Simulation summary

When Co2O [Pnnm] is calculated with PBEsol+DMFT, the largest lasting moment of a d shell in the paramagnet is 1.650 μB, the largest instantaneous moment of a d shell is 1.989 μB and the mass enhancement of the quasiparticles is 5.440.
We ran PBEsol+DMFT on Co3Ni2 [P4/mmm] and found that its largest lasting moment of a d shell in the paramagnet is 1.036 μB, its largest instantaneous moment of a d shell is 1.674 μB and its mass enhancement of the quasiparticles is 2.379.
When BaRuO4 [I4_1/amd] is calculated with PBEsol+DMFT, the largest lasting moment of a d shell in the paramagnet is 1.270 μB and the largest instantaneous moment of a d shell is 1.949 μB.
We ran PBEsol+DMFT on W2MoTiTe8 [P3m1] and found that its largest lasting moment of a d shell in the paramagnet is 0.095 μB, its largest instantaneous moment of a d shell is 1.793 μB and its mass enhancement of the quasiparticles is 1.121.
When VSn4Te10 [P-3m1] is calculated with PBEsol+DMFT, the largest lasting moment of a d shell in the paramagnet is 2.507 μB and the largest instantaneous moment of a d shell is 2.824 μB.
When Mn2S3 (dimanganese trisulfide) [R-3c] (P = 1.5 GPa) is calculated with PBEsol+DMFT, the largest lasting moment of a d shell in the paramagnet is 1.967 μB and the largest instantaneous moment of a d shell is 2.591 μB.
We ran PBEsol+DMFT on Nb2C (niobium subcarbide) [P-3m1] and found that its largest lasting moment of a d shell in the paramagnet is 0.038 μB, its largest instantaneous moment of a d shell is 1.682 μB and its mass enhancement of the quasiparticles is 1.078.
When Co6Al [R-3] (P = 3 GPa) is calculated with PBEsol+DMFT, the largest lasting moment of a d shell in the paramagnet is 1.028 μB, the largest instantaneous moment of a d shell is 1.654 μB and the mass enhancement of the quasiparticles is 3.272.
We ran PBEsol+DMFT on cubic perovskite strontium ferrate(IV) [Pm-3m] (+1% (001) biaxial strain) and found that its largest lasting moment of a d shell in the paramagnet is 3.723 μB and its largest instantaneous moment of a d shell is 3.888 μB.
We ran PBEsol+DMFT on Pt4Ni5 [I4/mmm] and found that its largest lasting moment of a d shell in the paramagnet is 0.352 μB, its largest instantaneous moment of a d shell is 1.061 μB and its mass enhancement of the quasiparticles is 1.753.
When copper(II) aluminate spinel ([111] axis strained uniaxially by +0.5%) is calculated with PBEsol+DMFT, the largest lasting moment of a d shell in the paramagnet is 0.946 μB and the largest instantaneous moment of a d shell is 0.975 μB.
We ran PBEsol+DMFT on TaCo4Al5 [P4/mmm] (+0.5% (001) biaxial strain) and found that its largest lasting moment of a d shell in the paramagnet is 0.187 μB, its largest instantaneous moment of a d shell is 1.327 μB and its mass enhancement of the quasiparticles is 1.352.
We ran PBEsol+DMFT on Cr4Cu2CN [Pmm2] (+1.5% uniaxial strain along [001], other dimensions held) (remark: doubtful: differences from other cells or methods may come from unequal k-meshes, smearings or other settings) and found that its largest lasting moment of a d shell in the paramagnet is 1.178 μB, its largest instantaneous moment of a d shell is 2.394 μB and its mass enhancement of the quasiparticles is 1.791.
We ran PBEsol+DMFT on Mn3CdO4 [R-3m] and found that its largest lasting moment of a d shell in the paramagnet is 4.853 μB and its largest instantaneous moment of a d shell is 4.868 μB.
We ran PBEsol+DMFT on Hf3Mo2Se9Te [P3m1] and found that its largest lasting moment of a d shell in the paramagnet is 0.521 μB, its largest instantaneous moment of a d shell is 1.964 μB and its mass enhancement of the quasiparticles is 1.296.
When TiCo4Al3 [I4/mmm] (P = 9 GPa) is calculated with PBEsol+DMFT, the largest lasting moment of a d shell in the paramagnet is 0.225 μB, the largest instantaneous moment of a d shell is 1.581 μB and the mass enhancement of the quasiparticles is 1.451.
We ran PBEsol+DMFT on La2MnRu3As4 [P-4m2] (cell parameters taken from La2MnCo3As4) and found that its largest lasting moment of a d shell in the paramagnet is 3.051 μB and its largest instantaneous moment of a d shell is 3.328 μB.
When CdSr2RhO5 [Immm] (-1.5% (001) biaxial strain) is calculated with PBEsol+DMFT, the largest lasting moment of a d shell in the paramagnet is 0.230 μB, the largest instantaneous moment of a d shell is 1.346 μB and the mass enhancement of the quasiparticles is 1.258.
When Mo2PtS6 [P-3m1] is calculated with PBEsol+DMFT, the largest lasting moment of a d shell in the paramagnet is 0.136 μB, the largest instantaneous moment of a d shell is 1.809 μB and the mass enhancement of the quasiparticles is 1.145.
We ran PBEsol+DMFT on Ti2S3Te [P3m1] and found that its largest lasting moment of a d shell in the paramagnet is 0.100 μB, its largest instantaneous moment of a d shell is 1.519 μB and its mass enhancement of the quasiparticles is 1.065.
We ran PBEsol+DMFT on CrRh2Te4 [C2/m] (-3% (100) biaxial strain, out-of-plane dimension fixed) and found that its largest lasting moment of a d shell in the paramagnet is 2.963 μB and its largest instantaneous moment of a d shell is 3.279 μB.
We ran PBEsol+DMFT on La2MnZnAs2Se2 [P-4m2] (remark: not the ground state) and found that its largest lasting moment of a d shell in the paramagnet is 4.417 μB and its largest instantaneous moment of a d shell is 4.495 μB.
When CoPd [Pmma] (-3% biaxial strain in the (001) plane) is calculated with PBEsol+DMFT, the largest lasting moment of a d shell in the paramagnet is 1.534 μB, the largest instantaneous moment of a d shell is 1.856 μB and the mass enhancement of the quasiparticles is 4.033.
We ran PBEsol+DMFT on Ti2I5Br [Amm2] (+3% (001) biaxial strain, out-of-plane dimension fixed) and found that its largest lasting moment of a d shell in the paramagnet is 0.792 μB, its largest instantaneous moment of a d shell is 1.562 μB and its mass enhancement of the quasiparticles is 2.001.